Li₂HgSnSe₄ [I4̄2m, no. 121] / r2SCAN / density ρ: 5.13 g/cm3 / decomposition energy ΔEd (compound minus competing phases): -15 meV/atom / cohesive energy (E_coh): 2.93 eV per atom; vs experiment: Li2HgSnSe4 (Pmn21): density 5.219 g/cm³ (single crystal, calculated from X-ray cell)
cesium tetrathiomolybdate [Pnma, no. 62] / r²SCAN+rVV10 / density ρ: 3.55 g/cm3 / decomposition energy ΔEd (compound minus competing phases): -72 meV/atom / cohesive energy (E_coh): 4.03 eV per atom
LuSc₃Mn₄Si₄ [Pm, no. 6] / r2SCAN / density ρ: 5.26 g/cm3 / decomposition energy ΔEd (compound minus competing phases): 2 meV/atom / cohesive energy (E_coh): 4.67 eV per atom / electronic DOS g(EF): 0.61 per eV per atom
TiGe [Pnma] / r2SCAN / density ρ: 6.28 g/cm3 / decomposition energy ΔEd (compound minus competing phases): 35 meV/atom / cohesive energy (E_coh): 4.91 eV per atom / electronic DOS g(EF): 0.22 per eV per atom; vs experiment: TiGe (orthorhombic, Pmm2): density 5.86 g/cm³
C15 ZrCo₂ [Fd3̄m, no. 227] / r2SCAN / density ρ: 8.29 g/cm3 / decomposition energy ΔEd (compound minus competing phases): 34 meV/atom / cohesive energy (E_coh): 5.26 eV per atom / electronic DOS g(EF): 0.63 per eV per atom; vs experiment: density 8.46 g/cm³
Ba₂HfO₄ [I4/mmm, no. 139] / r2SCAN / density ρ: 7.34 g/cm3 / decomposition energy ΔEd (compound minus competing phases): -10 meV/atom / cohesive energy (E_coh): 6.54 eV per atom
AgCd₂AlTe₄ [I4̄2m, no. 121] / r2SCAN / density ρ: 5.48 g/cm3 / decomposition energy ΔEd (compound minus competing phases): 1 meV/atom / cohesive energy (E_coh): 2.71 eV per atom
MgSc₂O₄ [Fd3̄m, no. 227] / r2SCAN / density ρ: 3.54 g/cm3 / decomposition energy ΔEd (compound minus competing phases): 45 meV/atom / cohesive energy (E_coh): 6.58 eV per atom
WOsB4 [P-6m2] / r2SCAN / density ρ: 12.51 g/cm3 / decomposition energy ΔEd (compound minus competing phases): 61 meV/atom / cohesive energy (E_coh): 7.11 eV per atom / electronic DOS g(EF): 0.29 per eV per atom
half-Heusler LiMgSb / r2SCAN / density ρ: 3.51 g/cm3 / decomposition energy ΔEd (compound minus competing phases): 215 meV/atom / cohesive energy (E_coh): 2.43 eV per atom
CaMnSi2O6 [C2/c] / r²SCAN+U / density ρ: 3.55 g/cm3; vs experiment: density 3.52 g/cm³ (johannsenite)
Mn₂ZnC [P6₃/mmc, no. 194] / r2SCAN / density ρ: 6.80 g/cm3 / decomposition energy ΔEd (compound minus competing phases): 20 meV/atom / cohesive energy (E_coh): 3.97 eV per atom / electronic DOS g(EF): 0.35 per eV per atom